| formula | symmetry | case | theory | remark | result |
|---|---|---|---|---|---|
| CoNi4 | I4/m | (110) surface, 3.9 Å film | TM | doubtful: it includes the strain energy of another functional's geometry | surface energy per unit area 3.16 J/m² |
| Mg$_4$Ag$_5$Zn | - | film with its surfaces parallel to the (110) planes, roughly 9 Å in thickness, outermost Mg sites occupied by Cd | DFT (PBEsol) | - | mean NN distance 2.770 Å; thickness between the outermost atoms 7.121 Å; distance from a substituted site to the nearest host atom in the film 2.835 Å |
| La2RhPtP2 | P3m1 | neutral Rh vacancy, 54-atom cell, from the pure elements | PET-MAD-S 1.6 (machine-learned potential) | - | defect formation energy 1.05 eV |
| Cd2Al7GeAs8S2 | R3m | middle pair | DFT (r2SCAN) | - | unit-cell edge length a 8.093 Å; cell length c 49.72 Å; closest separation of the Ge atom pair 5.684 Å |
| CeCoSi2 | Cmcm | Al substituting for Si (3-fold site), 1 in 16 | r2SCAN+SOC | - | electronic density of states near the Fermi level (within about 0.4 eV) 1.267 states/eV per atom |
| CrPt$_5$ | Cmmm | (010)-oriented surface, 17.5 Å slab | MS-PBEl | - | work function Φ 5.33 eV |
| NbRuAl$_2$ | P4/mmm | - | DFT (PBEsol) | - | electronic density of states near the Fermi level (within about 0.4 eV) 0.583 states/eV per atom; Hill-averaged shear modulus G$_H$ 98.46 GPa; E$_{Hill}$ 249.3 GPa; elastic tensor component C$_{11}$ 314.8 GPa; elastic tensor component C$_{12}$ 103.7 GPa; elastic tensor component C$_{13}$ 130.2 GPa |
| V4AlSe8 | F-43m | - | PET-OMat-S (machine-learned potential) | - | enthalpy of formation -0.77 eV atom⁻¹ |
| Bi$_2$As$_2$Se$_3$O$_4$ | Amm2 | - | DFT-LDA | doubtful: it includes the strain energy of another functional's geometry | ΔH$_{mix}$ relative to Bi$_4$Se$_3$O$_4$ (Amm2) and As$_4$Se$_3$O$_4$ (Amm2) 33.04 meV atom⁻¹ |
| TaNb$_6$C$_3$N$_4$ | Cm | - | DFT (r2SCAN) | - | unit-cell edge length a 7.712 Å; lattice parameter b 2.997 Å; cell length c 13.49 Å |
| Cd4SSe3 | Pm | neutral Se-on-Cd antisite (site 5 of 8), 32-atom cell | hybrid DFT (HSE06) | - | computed widest DOS gap near the Fermi level E$_F$ 1.421 eV; computed electronic gap between occupied and empty levels 1.421 eV |
| Nb$_5$MoSn$_2$ | P-4m2 | vanadium-for-Nb substitution (site 1 of 2), x_V = 20% | DFT (PBEsol) | - | electronic density of states near the Fermi level (within about 0.4 eV) 1.050 states/eV per atom |
| Cu$_2$ZnSnS$_4$ | I-4 | Pd-for-Zn substitution (PdZn), site fraction 1/4 | DD-RSH-CAM | doubtful | net spin magnetic moment per cell 0.000 Bohr magnetons |
| Rb$_3$Mn$_2$Br$_7$ | I4/mmm | (100)-oriented surface, 7.9 Å slab | HLE16 | not the ground state | highest spin moment of any atom 4.647 Bohr magnetons |
| Li2NbF6 | P-31m | (11-20) surface, 9.9 Å film | hybrid DFT (HSE06) | - | work function Φ 4.75 eV |
| LiSnBr$_3$ | Cmc2$_1$ | two-dimensional (2D) nanosheet, 2L | r2SCAN+rVV10 | - | mean NN distance 2.554 Å; thickness between the outermost atoms 19.30 Å; mean interlayer distance 10.98 Å |
| monoclinic GeO$_2$ | P2$_1$/c | (001)-oriented surface, 9.6 Å slab | DFT (r2SCAN) | - | E$_{vac}$ − E$_{VBM}$ 7.95 eV |
| LiCaMgSiN$_3$ | C2/m | - | hybrid DFT (HSE06) | - | enthalpy of formation -1.11 eV atom⁻¹ |
| Au$_4$Ag$_5$ | I4/mmm | (110)-oriented surface, 18.3 Å slab | WC | - | work function Φ 4.76 eV |
| CdSnGe2O6 | C2/c | - | DFT-LDA | - | computed min. direct gap 1.356 eV |
| HfTa2Zr3GaBi2 | Amm2 | - | DFT (r2SCAN) | - | volume 21.4 Å³/atom |
| Pd$_4$Al | P2$_1$3 | (001)-oriented surface, 13.2 Å slab | MS-B86bl | - | electronic density of states near the Fermi level (within about 0.2 eV) 0.612 states/eV per atom |
| Ba2CaAu | R3m | (11-20) surface, 8.9 Å film | DFT (r2SCAN) | - | surface energy per unit area 0.40 J/m² |
| SrYCuSe$_3$ | P2$_1$/m | - | DFT (PBEsol) | - | minimum optical phonon frequency ω$_{min}$ at the Γ point (imaginary modes negative) 49.43 cm⁻¹ |